Calculated properties

Task: estimate the r²SCAN result for Sc<sub>3</sub>RhZn (Cmcm).
Answer: modulus of hydrostatic compression 85.9 GPa

Q: What does r²SCAN give for Sr<sub>3</sub>Ga<sub>4</sub>O<sub>9</sub> (P-1)?
A: The modulus of hydrostatic compression is 80.2 GPa.

Q: What does r²SCAN give for HfAu<sub>2</sub> (I4/mmm)?
A: The modulus of hydrostatic compression is 168 GPa.

Q: What does r²SCAN give for V<sub>7</sub>Au (I4/mmm)?
A: The modulus of hydrostatic compression is 173 GPa.

Task: estimate the r²SCAN+U result for LaW<sub>8</sub>O<sub>24</sub> (I4/mmm).
Answer: modulus of hydrostatic compression 248 GPa

Q: What does r²SCAN give for YCoRu<sub>2</sub>Ga<sub>4</sub> (R-3m)?
A: The modulus of hydrostatic compression is 117 GPa.

Q: What does r²SCAN give for BaSnSi2O6 (Cmcm)?
A: The modulus of hydrostatic compression is 76.6 GPa.

Task: estimate the r²SCAN result for La<sub>2</sub>TiS<sub>5</sub> (Pnma).
Answer: modulus of hydrostatic compression 86.7 GPa

Task: estimate the r²SCAN+rVV10 result for CuAsTe<sub>3</sub> (Cmc2<sub>1</sub>).
Answer: modulus of hydrostatic compression 51.1 GPa

Q: What does r²SCAN give for CaAl2O4 (P21/c)?
A: The modulus of hydrostatic compression is 85.9 GPa.

Task: estimate the r²SCAN result for Y8RhZn2 (C2/m).
Answer: modulus of hydrostatic compression 53.0 GPa

Task: estimate the r²SCAN result for ordered ZnGe<sub>0.5</sub>Si<sub>0.5</sub>As<sub>2</sub> (I-42m).
Answer: modulus of hydrostatic compression 73.2 GPa